Crystal  experimental value  Functional  Remark  Calculated smallest direct gap [eV]
rocksalt InN  InN (P63mc): band gap 0.7 eV (300 K, direct)  r²SCAN-L  doubtful: the gap is so narrow that the bands may be crossed or inverted  0.875